Relaxed structures from a DFT study of Cu substituting for Ni at the coincidence interface of NiAl(110) with Ta-terminated WC-type TaN(0001)

They can include metastable forms and reference structures, such as a clean host or a free molecule. Learned potentials proposed many of the starting structures, and made any amorphous part.

A periodic cell (Al78CuN60Ni77Ta80), relaxed in r2SCAN with the first 66 atoms held:
296
Lattice="-8.5906 8.0993 0 -5.7271 -12.149 0 -0.0582 0.4346 23.472" pbc="T T T"
Ni -6.718 -8.091 0.208
Ni -8.602 -3.862 0.227
Ni -9.191 -7.837 0.317
Ni -6.102 -4.305 0.259
Ni -3.56 -4.176 0.258
Ni -12.082 -3.805 0.308
Ni -11.728 -0.152 0.332
Ni -0.564 -0.095 0.284
Ni -8.913 0.208 0.302
Ni -9.167 4.173 0.252
Ni -5.968 4.305 0.345
Al -4.942 -9.923 0.364
Al -4.818 -6.424 0.356
Al -10.448 -5.653 0.384
Al -2.179 -2.166 0.442
Al -10.343 -2.115 0.378
Al -7.555 -1.764 0.414
Al -1.997 1.885 0.4
Al -10.459 2.085 0.374
Al -7.443 2.376 0.408
Al -7.668 6.096 0.378
Al -4.993 -2.033 0.492
Ni -3.462 -0.178 0.512
Ni -6.156 0.343 0.475
Al -4.598 2.141 0.517
Al -7.687 -6.005 0.758
N -4.347 -6.405 20.047
N -5.057 -9.253 20.054
N -7.192 -7.238 20.104
N -9.377 -5.212 20.108
N -6.496 -4.389 20.088
N -3.619 -3.574 20.053
N -11.529 -3.186 20.069
N -8.662 -2.391 20.101
N -5.774 -1.571 20.094
N -2.891 -0.736 20.09
N -10.801 -0.348 20.075
N -7.946 0.446 20.101
N -5.075 1.257 20.11
N -2.199 2.089 20.079
N -10.095 2.502 20.054
N -7.24 3.281 20.074
N -4.354 4.089 20.077
N -9.35 5.323 20.077
N -6.504 6.116 20.08
N -8.64 8.171 20.066
Ta -6.258 -10.439 21.516
Ta -8.389 -8.433 21.543
Ta -5.473 -7.631 21.539
Ta -10.57 -6.49 21.504
Ta -4.807 -4.744 21.475
Ta -12.706 -4.4 21.525
Ta -6.971 -2.798 21.55
Ta -4.045 -1.955 21.532
Ta -12.017 -1.556 21.528
Ta -1.183 -1.141 21.531
Ta -9.159 -0.771 21.541
Ta -11.3 1.288 21.519
Ta -8.502 2.066 21.524
Ta -5.632 2.887 21.543
Ta -10.563 4.123 21.522
Ta -7.689 4.861 21.549
Ta -7.681 -5.612 21.599
Ta -9.924 -3.611 21.555
Ta -6.274 0.002 21.598
Ta -3.388 0.92 21.597
Ni -3.378 -6.104 2.348
Ni -11.928 -1.974 2.339
Ni -6.301 -10.115 2.407
Al -4.816 -8.118 2.396
Ni -11.882 -5.943 2.377
Al -4.809 -4.054 2.412
Al -13.405 -3.993 2.357
Al -1.966 -4.042 2.372
Al -10.444 -3.925 2.4
Ni -8.963 -1.929 2.429
Al -1.954 -0.014 2.428
Al -10.433 0.053 2.373
Ni -9.015 2.121 2.375
Al -7.601 4.178 2.376
Ni -9.12 6.111 2.38
Al -7.698 -8.073 2.474
Ni -6.167 -6.073 2.539
Al -7.587 -3.97 2.47
Ni -3.459 -2.012 2.51
Ni -6.226 -1.935 2.541
Al -7.604 0.129 2.452
Al -4.806 0.067 2.518
Ni -3.337 2.047 2.526
Ni -6.15 2.14 2.493
Al -4.754 4.148 2.456
Ni -9.133 -5.992 2.582
Ni -11.936 -3.961 4.381
Ni -3.362 -3.971 4.422
Al -13.372 -1.966 4.392
Al -10.484 -1.964 4.407
Al -1.915 -1.979 4.443
Ni -11.905 0.041 4.386
Ni -0.486 0.039 4.414
Al -10.494 2.086 4.394
Ni -9.061 4.118 4.37
Al -7.627 6.138 4.403
Al -7.643 -10.072 4.486
Ni -9.099 -8.031 4.522
Ni -6.219 -8.037 4.463
Al -10.538 -6.003 4.521
Al -7.65 -6.022 4.524
Al -4.745 -6.034 4.464
Ni -9.063 -3.999 4.479
Ni -6.215 -4.024 4.489
Al -7.641 -1.969 4.521
Al -4.814 -1.966 4.535
Ni -3.363 0.04 4.51
Ni -9.051 0.066 4.459
Ni -6.225 0.075 4.543
Al -7.638 2.101 4.471
Al -4.776 2.083 4.531
Ni -6.195 4.098 4.451
Ni -6.185 -10.034 6.44
Al -4.738 -8.03 6.428
Ni -3.325 -5.976 6.439
Al -13.369 -3.984 6.407
Ni -11.922 -1.976 6.415
Al -10.501 0.059 6.44
Al -10.48 4.117 6.417
Al -7.615 4.094 6.445
Ni -9.038 6.13 6.442
Al -7.637 -8.027 6.513
Ni -11.965 -6.004 6.512
Ni -6.194 -6.023 6.519
Al -10.516 -4.011 6.477
Al -7.656 -3.998 6.54
Al -4.803 -3.973 6.46
Ni -9.106 -1.985 6.49
Ni -3.321 -1.963 6.488
Al -7.664 0.048 6.545
Al -1.899 0.072 6.452
Ni -9.083 2.087 6.468
Ni -6.214 2.053 6.549
Ni -3.339 2.097 6.523
Ni -9.092 -6.029 6.574
Ni -6.237 -1.956 6.575
Al -4.777 0.059 6.561
Al -4.799 4.1 6.554
Ni -12.016 -4.036 8.44
Ni -3.381 -3.952 8.373
Al -13.343 -1.955 8.443
Ni -11.899 0.034 8.437
Ni -0.475 0.108 8.405
Ni -9.018 4.076 8.392
Al -7.59 -9.992 8.515
Ni -6.116 -7.983 8.466
Al -4.734 -5.974 8.494
Al -10.534 -2.043 8.512
Al -4.71 -1.897 8.538
Al -1.838 -1.928 8.478
Ni -9.158 0 8.539
Ni -3.231 0.098 8.518
Al -7.694 2.012 8.543
Al -10.54 2.061 8.476
Al -7.663 6.08 8.533
Ni -9.038 -8.018 8.578
Al -10.569 -6.087 8.57
Al -7.612 -5.968 8.575
Ni -9.135 -4.033 8.571
Ni -6.165 -3.944 8.557
Al -7.708 -1.993 8.555
Ni -6.244 0.039 8.636
Al -4.726 2.067 8.581
Ni -6.261 4.007 8.601
Al -10.524 4.126 10.19
Al -13.574 -4.045 10.437
Ni -6.104 -9.81 10.465
Al -4.587 -7.982 10.462
Al -7.43 -7.801 10.543
Al -10.754 -4.261 10.515
Al -4.703 -3.662 10.549
Ni -11.983 -2.249 10.479
Al -1.833 0.25 10.54
Ni -5.992 -5.842 10.585
Ni -3.472 -5.798 10.619
Al -7.678 -4.041 10.579
Cu -6.346 -1.747 10.64
Al -10.595 -0.144 10.557
Al -4.6 -0.03 10.562
Al -7.856 0.246 10.603
Ni -6.031 1.888 10.622
Al -7.709 3.711 10.594
Al -4.749 4.11 10.58
Ni -9.116 -6.003 10.691
Ni -9.146 -2.115 10.66
Ni -2.937 -1.849 10.687
Ni -3.183 2.239 10.657
Ni -9.001 5.867 10.694
Ni -6.468 5.936 10.703
Ni -9.615 2.035 10.769
Ta -6.289 -10.523 12.828
Ta -11.995 -1.501 12.836
Ta -10.555 4.108 12.823
Ta -8.503 -8.454 12.907
Ta -5.63 -7.64 12.89
Ta -10.557 -6.404 12.895
Ta -7.685 -5.668 12.885
Ta -4.853 -4.87 12.919
Ta -12.638 -4.388 12.887
Ta -9.779 -3.554 12.893
Ta -6.993 -2.783 12.924
Ta -4.196 -1.993 12.865
Ta -1.247 -1.184 12.882
Ta -9.119 -0.718 12.913
Ta -6.274 0.066 12.904
Ta -3.425 0.856 12.894
Ta -11.258 1.283 12.879
Ta -8.332 2.092 12.89
Ta -5.572 2.913 12.911
Ta -7.672 4.973 12.949
N -5.081 -9.27 14.322
N -9.35 -5.202 14.348
N -3.655 -3.592 14.316
N -11.486 -3.161 14.332
N -2.936 -0.769 14.329
N -10.792 -0.34 14.346
N -2.224 2.07 14.336
N -10.059 2.482 14.32
N -9.361 5.329 14.339
N -8.642 8.15 14.328
N -7.241 -7.246 14.363
N -4.358 -6.438 14.352
N -6.51 -4.41 14.355
N -8.644 -2.357 14.364
N -5.798 -1.564 14.365
N -7.917 0.466 14.373
N -5.072 1.275 14.357
N -7.21 3.316 14.382
N -4.368 4.124 14.374
N -6.483 6.146 14.366
Ta -6.263 -10.476 15.749
Ta -10.558 4.108 15.741
Ta -8.415 -8.452 15.779
Ta -5.551 -7.646 15.763
Ta -10.555 -6.413 15.783
Ta -7.698 -5.613 15.781
Ta -4.832 -4.806 15.768
Ta -12.702 -4.386 15.762
Ta -9.839 -3.58 15.774
Ta -6.979 -2.778 15.786
Ta -4.117 -1.97 15.763
Ta -11.99 -1.559 15.751
Ta -1.255 -1.156 15.76
Ta -9.124 -0.746 15.782
Ta -6.262 0.059 15.787
Ta -3.401 0.863 15.774
Ta -11.273 1.274 15.76
Ta -8.408 2.089 15.777
Ta -5.547 2.896 15.788
Ta -7.694 4.924 15.787
N -5.069 -9.259 17.198
N -7.219 -7.232 17.221
N -4.354 -6.426 17.201
N -9.36 -5.206 17.224
N -6.506 -4.401 17.221
N -3.633 -3.583 17.198
N -11.51 -3.179 17.208
N -8.648 -2.373 17.226
N -5.783 -1.563 17.224
N -2.92 -0.751 17.213
N -10.796 -0.348 17.208
N -7.93 0.46 17.226
N -5.067 1.267 17.229
N -2.205 2.078 17.212
N -10.081 2.492 17.2
N -7.217 3.294 17.225
N -4.354 4.102 17.224
N -9.368 5.324 17.206
N -6.499 6.136 17.217
N -8.646 8.159 17.2
Ta -6.26 -10.467 18.642
Ta -5.545 -7.631 18.648
Ta -4.83 -4.796 18.637
Ta -12.705 -4.398 18.648
Ta -11.99 -1.56 18.645
Ta -11.274 1.277 18.641
Ta -10.555 4.116 18.637
Ta -8.408 -8.448 18.663
Ta -10.557 -6.427 18.659
Ta -7.694 -5.613 18.682
Ta -9.843 -3.591 18.666
Ta -6.981 -2.778 18.67
Ta -4.11 -1.958 18.656
Ta -1.247 -1.15 18.652
Ta -9.128 -0.758 18.665
Ta -6.261 0.052 18.68
Ta -3.396 0.868 18.673
Ta -8.414 2.077 18.657
Ta -5.548 2.881 18.67
Ta -7.696 4.916 18.659

A periodic cell (Al78CuN60Ni77Ta80), relaxed in r2SCAN with the first 66 atoms held:
296
Lattice="-8.5906 8.0993 0 -5.7271 -12.149 0 -0.0582 0.4346 23.472" pbc="T T T"
Ni -6.718 -8.091 0.208
Ni -8.602 -3.862 0.227
Ni -9.191 -7.837 0.317
Ni -6.102 -4.305 0.259
Ni -3.56 -4.176 0.258
Ni -12.082 -3.805 0.308
Ni -11.728 -0.152 0.332
Ni -0.564 -0.095 0.284
Ni -8.913 0.208 0.302
Ni -9.167 4.173 0.252
Ni -5.968 4.305 0.345
Al -4.942 -9.923 0.364
Al -4.818 -6.424 0.356
Al -10.448 -5.653 0.384
Al -2.179 -2.166 0.442
Al -10.343 -2.115 0.378
Al -7.555 -1.764 0.414
Al -1.997 1.885 0.4
Al -10.459 2.085 0.374
Al -7.443 2.376 0.408
Al -7.668 6.096 0.378
Al -4.993 -2.033 0.492
Ni -3.462 -0.178 0.512
Ni -6.156 0.343 0.475
Al -4.598 2.141 0.517
Al -7.687 -6.005 0.758
N -4.347 -6.405 20.047
N -5.057 -9.253 20.054
N -7.192 -7.238 20.104
N -9.377 -5.212 20.108
N -6.496 -4.389 20.088
N -3.619 -3.574 20.053
N -11.529 -3.186 20.069
N -8.662 -2.391 20.101
N -5.774 -1.571 20.094
N -2.891 -0.736 20.09
N -10.801 -0.348 20.075
N -7.946 0.446 20.101
N -5.075 1.257 20.11
N -2.199 2.089 20.079
N -10.095 2.502 20.054
N -7.24 3.281 20.074
N -4.354 4.089 20.077
N -9.35 5.323 20.077
N -6.504 6.116 20.08
N -8.64 8.171 20.066
Ta -6.258 -10.439 21.516
Ta -8.389 -8.433 21.543
Ta -5.473 -7.631 21.539
Ta -10.57 -6.49 21.504
Ta -4.807 -4.744 21.475
Ta -12.706 -4.4 21.525
Ta -6.971 -2.798 21.55
Ta -4.045 -1.955 21.532
Ta -12.017 -1.556 21.528
Ta -1.183 -1.141 21.531
Ta -9.159 -0.771 21.541
Ta -11.3 1.288 21.519
Ta -8.502 2.066 21.524
Ta -5.632 2.887 21.543
Ta -10.563 4.123 21.522
Ta -7.689 4.861 21.549
Ta -7.681 -5.612 21.599
Ta -9.924 -3.611 21.555
Ta -6.274 0.002 21.598
Ta -3.388 0.92 21.597
Ni -3.378 -6.101 2.348
Ni -11.927 -1.972 2.34
Ni -6.303 -10.112 2.409
Al -4.815 -8.117 2.394
Ni -11.885 -5.939 2.377
Al -4.809 -4.051 2.411
Al -13.408 -3.99 2.358
Al -1.968 -4.04 2.373
Al -10.445 -3.923 2.401
Ni -8.963 -1.927 2.43
Al -1.957 -0.01 2.429
Al -10.434 0.055 2.373
Ni -9.018 2.125 2.377
Al -7.604 4.181 2.378
Ni -9.123 6.114 2.381
Al -7.7 -8.07 2.472
Ni -6.165 -6.072 2.536
Al -7.586 -3.966 2.468
Ni -3.462 -2.009 2.51
Ni -6.226 -1.928 2.542
Al -7.605 0.133 2.452
Al -4.806 0.071 2.519
Ni -6.152 2.145 2.495
Ni -3.339 2.053 2.526
Al -4.757 4.153 2.455
Ni -9.133 -5.989 2.579
Ni -11.938 -3.956 4.381
Ni -3.368 -3.967 4.423
Al -13.373 -1.964 4.39
Al -10.482 -1.96 4.41
Al -1.925 -1.973 4.444
Ni -11.907 0.043 4.386
Ni -0.493 0.044 4.416
Al -10.498 2.091 4.396
Ni -9.068 4.125 4.375
Al -7.63 6.143 4.403
Al -7.647 -10.067 4.486
Ni -9.099 -8.024 4.518
Ni -6.22 -8.037 4.454
Al -10.539 -5.996 4.517
Al -7.647 -6.017 4.518
Al -4.747 -6.03 4.464
Ni -9.059 -3.993 4.476
Ni -6.213 -4.019 4.488
Al -7.641 -1.962 4.522
Al -4.816 -1.959 4.537
Ni -3.366 0.047 4.513
Ni -9.053 0.073 4.458
Ni -6.226 0.086 4.542
Al -7.642 2.109 4.472
Al -4.777 2.091 4.531
Ni -6.197 4.105 4.454
Ni -6.189 -10.028 6.437
Al -4.743 -8.022 6.424
Ni -3.334 -5.968 6.441
Al -13.374 -3.977 6.404
Ni -11.927 -1.97 6.414
Al -10.505 0.068 6.437
Al -10.49 4.126 6.425
Al -7.618 4.102 6.449
Ni -9.052 6.138 6.434
Al -7.636 -8.019 6.506
Ni -11.962 -5.995 6.51
Ni -6.196 -6.016 6.517
Al -10.515 -3.999 6.469
Al -7.65 -3.984 6.539
Al -4.809 -3.962 6.467
Ni -9.095 -1.975 6.502
Ni -3.335 -1.953 6.5
Al -7.669 0.06 6.543
Al -1.908 0.08 6.459
Ni -9.09 2.098 6.47
Ni -6.215 2.056 6.547
Ni -3.339 2.11 6.524
Ni -9.083 -6.018 6.559
Ni -6.239 -1.94 6.579
Al -4.776 0.069 6.562
Al -4.801 4.109 6.551
Ni -12.017 -4.015 8.431
Ni -3.393 -3.93 8.385
Al -13.35 -1.941 8.44
Ni -11.909 0.048 8.43
Ni -0.478 0.109 8.408
Ni -9.02 4.092 8.399
Al -7.589 -9.985 8.517
Ni -6.12 -7.972 8.461
Al -4.745 -5.954 8.5
Al -10.532 -2.022 8.5
Al -1.849 -1.918 8.482
Ni -9.171 0.028 8.532
Ni -3.24 0.108 8.536
Al -7.699 2.026 8.542
Al -10.551 2.08 8.478
Al -7.675 6.104 8.502
Ni -9.035 -8.01 8.565
Al -10.551 -6.07 8.552
Al -7.614 -5.954 8.572
Ni -9.132 -4.014 8.555
Ni -6.175 -3.917 8.573
Al -7.694 -1.961 8.587
Al -4.739 -1.881 8.562
Ni -6.239 0.071 8.615
Al -4.725 2.079 8.581
Ni -6.261 4.022 8.607
Al -10.533 4.14 10.196
Al -13.582 -3.985 10.443
Ni -6.104 -9.783 10.474
Al -4.588 -7.956 10.458
Al -7.435 -7.789 10.538
Al -10.727 -4.219 10.491
Ni -11.972 -2.22 10.46
Al -1.837 0.26 10.544
Ni -6.013 -5.82 10.594
Ni -3.492 -5.766 10.63
Al -7.676 -4.006 10.573
Al -4.741 -3.614 10.57
Al -10.596 -0.132 10.55
Al -4.647 -0.069 10.577
Al -7.832 0.224 10.59
Ni -6.029 1.905 10.613
Al -7.74 3.693 10.606
Al -4.712 4.109 10.577
Ni -9.1 -5.98 10.694
Ni -9.161 -2.102 10.662
Ni -6.381 -1.759 10.65
Ni -2.916 -1.834 10.706
Ni -3.184 2.236 10.657
Ni -8.984 5.879 10.694
Cu -6.475 5.942 10.717
Ni -9.627 2.035 10.769
Ta -6.293 -10.521 12.831
Ta -11.993 -1.504 12.831
Ta -10.554 4.107 12.825
Ta -8.495 -8.454 12.906
Ta -5.628 -7.641 12.889
Ta -10.55 -6.402 12.904
Ta -7.677 -5.662 12.886
Ta -4.846 -4.869 12.924
Ta -12.637 -4.393 12.887
Ta -9.778 -3.559 12.891
Ta -6.979 -2.776 12.906
Ta -4.191 -1.991 12.87
Ta -1.247 -1.18 12.882
Ta -9.118 -0.72 12.907
Ta -6.278 0.067 12.899
Ta -3.427 0.856 12.891
Ta -11.256 1.282 12.878
Ta -8.334 2.083 12.891
Ta -5.571 2.915 12.905
Ta -7.674 4.966 12.966
N -5.079 -9.27 14.321
N -9.345 -5.203 14.348
N -3.651 -3.592 14.32
N -11.486 -3.162 14.33
N -2.934 -0.768 14.33
N -10.791 -0.342 14.343
N -2.222 2.07 14.336
N -10.057 2.48 14.32
N -9.36 5.328 14.341
N -8.642 8.15 14.328
N -7.238 -7.246 14.362
N -4.355 -6.439 14.352
N -6.504 -4.41 14.355
N -8.64 -2.358 14.359
N -5.799 -1.566 14.359
N -7.917 0.465 14.373
N -5.07 1.275 14.355
N -7.209 3.314 14.382
N -4.365 4.123 14.373
N -6.48 6.144 14.374
Ta -6.262 -10.476 15.749
Ta -11.988 -1.56 15.749
Ta -10.557 4.107 15.742
Ta -8.413 -8.452 15.778
Ta -5.549 -7.647 15.763
Ta -10.553 -6.414 15.785
Ta -7.695 -5.613 15.781
Ta -4.831 -4.806 15.769
Ta -12.701 -4.387 15.763
Ta -9.837 -3.58 15.772
Ta -6.977 -2.779 15.783
Ta -4.115 -1.97 15.764
Ta -1.254 -1.156 15.762
Ta -9.123 -0.748 15.779
Ta -6.26 0.058 15.785
Ta -3.4 0.863 15.773
Ta -11.271 1.273 15.759
Ta -8.407 2.087 15.777
Ta -5.545 2.895 15.787
Ta -7.693 4.923 15.79
N -5.068 -9.259 17.198
N -7.218 -7.232 17.22
N -4.353 -6.427 17.201
N -9.359 -5.206 17.225
N -6.505 -4.401 17.221
N -3.632 -3.584 17.199
N -11.509 -3.18 17.207
N -8.647 -2.374 17.224
N -5.782 -1.564 17.223
N -2.919 -0.751 17.213
N -10.795 -0.349 17.207
N -7.929 0.459 17.225
N -5.066 1.267 17.228
N -2.204 2.078 17.212
N -10.08 2.491 17.2
N -7.215 3.293 17.226
N -4.353 4.101 17.225
N -9.367 5.324 17.207
N -6.498 6.136 17.219
N -8.645 8.159 17.201
Ta -6.259 -10.467 18.643
Ta -5.545 -7.631 18.648
Ta -4.83 -4.796 18.638
Ta -12.704 -4.398 18.648
Ta -11.989 -1.56 18.644
Ta -11.274 1.276 18.641
Ta -10.555 4.115 18.637
Ta -8.408 -8.448 18.663
Ta -10.556 -6.427 18.66
Ta -7.693 -5.614 18.682
Ta -9.843 -3.591 18.665
Ta -6.981 -2.778 18.669
Ta -4.109 -1.958 18.656
Ta -1.246 -1.15 18.652
Ta -9.127 -0.758 18.664
Ta -6.26 0.051 18.68
Ta -3.396 0.868 18.673
Ta -8.413 2.076 18.657
Ta -5.548 2.88 18.67
Ta -7.695 4.916 18.66

A periodic cell (Al78CuN60Ni77Ta80), relaxed in r2SCAN with the first 66 atoms held:
296
Lattice="-8.5906 8.0993 0 -5.7271 -12.149 0 -0.0582 0.4346 23.472" pbc="T T T"
Ni -6.718 -8.091 0.208
Ni -8.602 -3.862 0.227
Ni -9.191 -7.837 0.317
Ni -6.102 -4.305 0.259
Ni -3.56 -4.176 0.258
Ni -12.082 -3.805 0.308
Ni -11.728 -0.152 0.332
Ni -0.564 -0.095 0.284
Ni -8.913 0.208 0.302
Ni -9.167 4.173 0.252
Ni -5.968 4.305 0.345
Al -4.942 -9.923 0.364
Al -4.818 -6.424 0.356
Al -10.448 -5.653 0.384
Al -2.179 -2.166 0.442
Al -10.343 -2.115 0.378
Al -7.555 -1.764 0.414
Al -1.997 1.885 0.4
Al -10.459 2.085 0.374
Al -7.443 2.376 0.408
Al -7.668 6.096 0.378
Al -4.993 -2.033 0.492
Ni -3.462 -0.178 0.512
Ni -6.156 0.343 0.475
Al -4.598 2.141 0.517
Al -7.687 -6.005 0.758
N -4.347 -6.405 20.047
N -5.057 -9.253 20.054
N -7.192 -7.238 20.104
N -9.377 -5.212 20.108
N -6.496 -4.389 20.088
N -3.619 -3.574 20.053
N -11.529 -3.186 20.069
N -8.662 -2.391 20.101
N -5.774 -1.571 20.094
N -2.891 -0.736 20.09
N -10.801 -0.348 20.075
N -7.946 0.446 20.101
N -5.075 1.257 20.11
N -2.199 2.089 20.079
N -10.095 2.502 20.054
N -7.24 3.281 20.074
N -4.354 4.089 20.077
N -9.35 5.323 20.077
N -6.504 6.116 20.08
N -8.64 8.171 20.066
Ta -6.258 -10.439 21.516
Ta -8.389 -8.433 21.543
Ta -5.473 -7.631 21.539
Ta -10.57 -6.49 21.504
Ta -4.807 -4.744 21.475
Ta -12.706 -4.4 21.525
Ta -6.971 -2.798 21.55
Ta -4.045 -1.955 21.532
Ta -12.017 -1.556 21.528
Ta -1.183 -1.141 21.531
Ta -9.159 -0.771 21.541
Ta -11.3 1.288 21.519
Ta -8.502 2.066 21.524
Ta -5.632 2.887 21.543
Ta -10.563 4.123 21.522
Ta -7.689 4.861 21.549
Ta -7.681 -5.612 21.599
Ta -9.924 -3.611 21.555
Ta -6.274 0.002 21.598
Ta -3.388 0.92 21.597
Ni -3.378 -6.105 2.346
Ni -11.926 -1.974 2.341
Ni -6.303 -10.114 2.409
Al -4.816 -8.12 2.393
Ni -11.885 -5.941 2.376
Al -4.811 -4.056 2.411
Al -13.407 -3.993 2.358
Al -1.968 -4.043 2.372
Al -10.445 -3.926 2.402
Ni -8.963 -1.93 2.43
Al -1.958 -0.014 2.43
Al -10.431 0.051 2.371
Ni -9.016 2.122 2.374
Al -7.604 4.178 2.377
Ni -9.124 6.111 2.381
Al -7.702 -8.075 2.472
Ni -6.168 -6.077 2.537
Al -7.589 -3.972 2.471
Ni -3.462 -2.014 2.51
Ni -6.228 -1.938 2.542
Al -7.605 0.128 2.452
Al -4.809 0.065 2.52
Ni -3.341 2.046 2.528
Ni -6.153 2.141 2.494
Al -4.757 4.148 2.456
Ni -9.135 -5.994 2.579
Ni -11.938 -3.963 4.384
Ni -3.365 -3.974 4.421
Al -13.372 -1.97 4.391
Al -10.48 -1.968 4.412
Al -1.923 -1.978 4.446
Ni -11.903 0.038 4.379
Ni -0.493 0.038 4.416
Al -10.495 2.084 4.393
Ni -9.067 4.118 4.372
Al -7.633 6.137 4.401
Al -7.649 -10.074 4.486
Ni -9.103 -8.031 4.521
Ni -6.221 -8.044 4.455
Al -10.54 -6.004 4.519
Al -7.651 -6.025 4.521
Al -4.745 -6.037 4.458
Ni -9.062 -4.004 4.482
Ni -6.215 -4.027 4.489
Al -7.643 -1.972 4.525
Al -4.817 -1.967 4.537
Ni -3.369 0.041 4.515
Ni -9.051 0.063 4.46
Ni -6.228 0.075 4.544
Al -7.641 2.1 4.473
Al -4.782 2.083 4.535
Ni -6.2 4.098 4.452
Ni -6.189 -10.036 6.436
Al -4.736 -8.036 6.419
Ni -3.331 -5.98 6.435
Al -13.375 -3.987 6.408
Ni -11.921 -1.984 6.413
Al -10.504 0.054 6.436
Al -10.49 4.117 6.421
Al -7.624 4.091 6.445
Ni -9.047 6.129 6.444
Al -7.636 -8.029 6.507
Ni -11.976 -6.006 6.5
Ni -6.184 -6.028 6.505
Al -10.518 -4.015 6.476
Al -7.653 -3.999 6.543
Al -4.806 -3.973 6.463
Ni -9.098 -1.993 6.511
Ni -3.333 -1.963 6.497
Al -7.67 0.047 6.546
Al -1.908 0.07 6.459
Ni -9.093 2.085 6.468
Ni -3.342 2.102 6.528
Ni -9.091 -6.033 6.57
Ni -6.241 -1.954 6.579
Al -4.779 0.059 6.563
Ni -6.222 2.049 6.56
Al -4.805 4.097 6.551
Ni -12.02 -4.047 8.444
Ni -3.393 -3.944 8.38
Al -13.341 -1.964 8.43
Ni -11.906 0.025 8.43
Ni -0.481 0.103 8.408
Ni -9.028 4.07 8.396
Al -7.592 -9.998 8.516
Ni -6.108 -7.992 8.456
Al -10.588 -6.091 8.546
Al -7.588 -5.974 8.547
Al -4.737 -5.973 8.497
Al -10.536 -2.047 8.512
Al -1.849 -1.931 8.483
Ni -9.175 0.005 8.534
Ni -3.242 0.094 8.533
Al -10.554 2.06 8.476
Al -7.675 6.075 8.53
Ni -9.038 -8.024 8.574
Ni -9.138 -4.039 8.57
Ni -6.167 -3.935 8.566
Al -7.696 -1.98 8.591
Al -4.738 -1.893 8.559
Ni -6.241 0.055 8.617
Al -7.708 2.007 8.552
Al -4.728 2.065 8.586
Ni -6.27 4.004 8.595
Al -10.536 4.121 10.194
Al -13.58 -4.057 10.438
Ni -6.08 -9.837 10.451
Al -4.584 -7.98 10.46
Al -7.397 -7.85 10.537
Al -10.765 -4.253 10.524
Ni -11.992 -2.243 10.472
Al -1.842 0.255 10.543
Cu -9.076 -6.024 10.636
Ni -6.013 -5.848 10.588
Ni -3.491 -5.782 10.632
Al -7.641 -4.004 10.569
Al -4.732 -3.628 10.565
Ni -6.37 -1.77 10.649
Al -10.594 -0.147 10.553
Al -4.643 -0.078 10.578
Al -7.833 0.198 10.592
Ni -6.038 1.883 10.621
Al -7.714 3.71 10.595
Al -4.78 4.095 10.573
Ni -9.168 -2.13 10.675
Ni -2.913 -1.846 10.704
Ni -3.19 2.241 10.662
Ni -8.995 5.854 10.697
Ni -6.47 5.941 10.697
Ni -9.614 2.024 10.759
Ta -6.289 -10.523 12.824
Ta -11.992 -1.5 12.834
Ta -10.553 4.108 12.825
Ta -8.502 -8.453 12.912
Ta -5.629 -7.64 12.889
Ta -10.557 -6.396 12.895
Ta -7.679 -5.656 12.894
Ta -4.848 -4.868 12.922
Ta -12.635 -4.385 12.885
Ta -9.78 -3.549 12.904
Ta -6.984 -2.774 12.908
Ta -4.192 -1.993 12.869
Ta -1.244 -1.183 12.881
Ta -9.119 -0.715 12.912
Ta -6.278 0.064 12.9
Ta -3.428 0.853 12.892
Ta -11.256 1.283 12.877
Ta -8.33 2.088 12.886
Ta -5.569 2.908 12.91
Ta -7.669 4.972 12.947
N -5.08 -9.269 14.321
N -3.652 -3.591 14.319
N -11.485 -3.159 14.335
N -2.934 -0.769 14.329
N -10.791 -0.339 14.346
N -2.224 2.071 14.333
N -10.057 2.482 14.319
N -9.359 5.33 14.338
N -8.641 8.152 14.327
N -7.239 -7.247 14.363
N -4.356 -6.439 14.351
N -9.348 -5.198 14.354
N -6.506 -4.409 14.356
N -8.639 -2.354 14.366
N -5.799 -1.566 14.361
N -7.916 0.467 14.373
N -5.07 1.274 14.357
N -7.208 3.315 14.379
N -4.366 4.124 14.373
N -6.479 6.146 14.363
Ta -6.263 -10.475 15.748
Ta -10.556 4.108 15.741
Ta -8.414 -8.451 15.78
Ta -5.55 -7.646 15.763
Ta -10.553 -6.413 15.783
Ta -7.696 -5.613 15.782
Ta -4.831 -4.806 15.769
Ta -12.701 -4.385 15.762
Ta -9.837 -3.578 15.777
Ta -6.977 -2.778 15.785
Ta -4.115 -1.97 15.763
Ta -11.989 -1.558 15.751
Ta -1.253 -1.155 15.76
Ta -9.122 -0.745 15.782
Ta -6.26 0.059 15.786
Ta -3.4 0.863 15.773
Ta -11.271 1.275 15.759
Ta -8.407 2.089 15.775
Ta -5.546 2.896 15.787
Ta -7.693 4.925 15.785
N -5.068 -9.259 17.198
N -7.218 -7.232 17.221
N -4.353 -6.426 17.201
N -9.359 -5.206 17.226
N -6.505 -4.401 17.221
N -3.631 -3.583 17.199
N -11.509 -3.179 17.208
N -8.646 -2.372 17.226
N -5.782 -1.563 17.224
N -2.919 -0.75 17.212
N -10.795 -0.347 17.208
N -7.929 0.46 17.225
N -5.066 1.268 17.229
N -2.204 2.078 17.212
N -10.08 2.492 17.199
N -7.216 3.295 17.224
N -4.354 4.102 17.224
N -9.366 5.324 17.205
N -6.498 6.137 17.216
N -8.645 8.16 17.2
Ta -6.259 -10.466 18.642
Ta -5.545 -7.631 18.648
Ta -4.829 -4.796 18.638
Ta -12.704 -4.398 18.648
Ta -11.989 -1.56 18.645
Ta -11.274 1.277 18.641
Ta -10.555 4.116 18.637
Ta -8.408 -8.448 18.663
Ta -10.557 -6.427 18.659
Ta -7.693 -5.613 18.683
Ta -9.843 -3.591 18.666
Ta -6.981 -2.778 18.67
Ta -4.109 -1.958 18.656
Ta -1.246 -1.15 18.652
Ta -9.127 -0.757 18.665
Ta -6.26 0.052 18.68
Ta -3.396 0.868 18.673
Ta -8.413 2.077 18.657
Ta -5.548 2.881 18.67
Ta -7.695 4.917 18.658
